Computed values

Zn<sub>3</sub>SSe<sub>2</sub> (Cmc2<sub>1</sub>), (100) surface plane, 11.7 Å thick film / PBEsol / E<sub>surf</sub>: 0.4 J m-2